{"compound": "Zr₆FeSb₂", "space_group": "P6̄2m", "system": "neutral Fe vacancy, μ_Fe at the Fe-rich limit", "method": "DFT (r2SCAN)", "ΔE_f [eV]": 0.9}
{"compound": "GdY7O12", "space_group": "I212121", "system": "neutral Gd vacancy, Gd-rich", "method": "DFT (r2SCAN)", "ΔE_f [eV]": 13.5}
{"compound": "MgRhF₆", "space_group": "R3̄", "system": "neutral F vacancy, μ_F at the F-rich limit", "method": "DFT (r2SCAN)", "ΔE_f [eV]": 3.2}
{"compound": "Ga₂TeSe₂", "space_group": "I4₁md", "system": "neutral Ga vacancy, μ_Ga at the Ga-rich limit", "method": "r2SCAN+rVV10", "ΔE_f [eV]": 3.0}
{"compound": "δ-GaSe", "space_group": "P63mc", "system": "neutral Ga vacancy, site 2a at 0 0 0.08, Ga-rich", "method": "r2SCAN+rVV10", "ΔE_f [eV]": 2.7}
{"compound": "ordered Mg₀.₂Cd₀.₈S", "space_group": "R3m", "system": "neutral S vacancy, 3a position, fractional coordinates 0, 0, 0.15, sulfur-rich environment", "method": "r2SCAN+rVV10", "ΔE_f [eV]": 2.9}
{"compound": "Sc₄PtCu₂Al", "space_group": "R3̄m", "system": "neutral Pt vacancy, μ_Pt at the Pt-rich limit", "method": "DFT (r2SCAN)", "ΔE_f [eV]": 3.5}
{"compound": "Ba3CaRhO6", "space_group": "R-3c", "system": "neutral Ba vacancy, Ba-rich", "method": "DFT (r2SCAN)", "ΔE_f [eV]": 6.7}
{"compound": "BaCd₂P₂", "space_group": "P3̄m1", "system": "neutral Cd vacancy, μ_Cd at the Cd-rich limit", "method": "r2SCAN+rVV10", "ΔE_f [eV]": 2.4}
{"compound": "Y6WO12", "space_group": "R-3", "system": "neutral W vacancy, W-rich", "method": "DFT (r2SCAN)", "ΔE_f [eV]": 16.0}
{"compound": "In₂TeS₄", "space_group": "I4/m", "system": "neutral In vacancy, μ_In at the In-rich limit", "method": "r2SCAN+rVV10", "ΔE_f [eV]": 3.9}
{"compound": "Ca3Ru2O7", "space_group": "Cmc21", "system": "neutral O vacancy, site 8b at 0.12 0.45 0.85, O-rich", "method": "DFT (r2SCAN)", "ΔE_f [eV]": 3.9}